Simulation summary

Q: What does HSE06 hybrid DFT give for the vacancy–S complex (V_Zn–S_O) in ZnO (charge +1, spin 1/2, about C1 symmetry, nucleus: Zn with 4 O at 1.94 to 1.98 Å, 3.57 Å from the atom with the most spin) (remark: the isotropic part lacks core polarization)?
A: The a_iso(⁶⁷Zn) is -6.61 MHz and the ⁶⁷Zn anisotropic hyperfine constant b (A∥ = a + 2b) is 0.91 MHz.